Computed values

compound	symmetry	functional	remark	result
Na₃PmCl₆	No. 146	r2SCAN+rVV10	4f levels left out	distance to the convex hull 39 meV/atom; mass per unit volume 2.71 g/cm^3
Nb₄SnB₃	No. 194	r²SCAN	-	Bader volume averaged over Nb sites 13.4 Å³; Bader volume averaged over Sn sites 24.0 Å³; Bader volume averaged over B sites 12.3 Å³